Simulation summary

compound	space group	case	functional	remark	energy of formation [eV/atom]	experimental value
SrPbIr2O6	Pmn21	-	PBE	-	-1.17	-
Sn2CsBr5	I4/mcm, No. 140	-	PBE	-	-1.16	-
FeLiSb	P4/nmm, No. 129	-	r2SCAN	-	-0.27	-
PbSnBa2O6	P4/mmm, No. 123	-	PBEsol	-	-2.03	-
half-Heusler SnPtTh	-	-	LDA	doubtful: it includes the strain energy of another functional's geometry	-1.06	-
Ti2PbSrO6	Cmcm, No. 63	-	PBE	-	-2.72	-
In4Pt4Eu	P6_3/mmc, No. 194	-	PBE+U	-	-0.55	-
VInN2Cl2	Cm, No. 8	-	PBE+D3(BJ)	-	-0.57	-
Cd5S2Se2Te	R3m	-	PET-OMat-S (machine-learned potential)	-	-0.58	-
anti-Ruddlesden-Popper Sr4Sb2O	I4/mmm, No. 139	-	PBEsol	doubtful: it includes the strain energy of another functional's geometry	-1.61	-
Zr5Hf3N8	P-6m2, No. 187	P-6m2 order with 38% unlike pairs	r2SCAN	-	-1.96	-
TaBiSe4	Cmmm, No. 65	-	PW91	doubtful: it includes the strain energy of another functional's geometry	-0.35	-
In7P5As2	C2, No. 5	C2 order with 52% unlike pairs	SCAN	doubtful: it includes the strain energy of another functional's geometry	-0.33	-
Zn2PdTi	Fm-3m, No. 225	-	PBE	-	-0.36	-
ZnSiAs2	R3m	-	revPBE	doubtful: it includes the strain energy of another functional's geometry	-0.10	ZnSiAs2 (I-42d): formation enthalpy -92.9 kJ/mol
Co4Ir2TiW	Amm2, No. 38	-	PET-OMat-S (machine-learned potential)	-	-0.32	-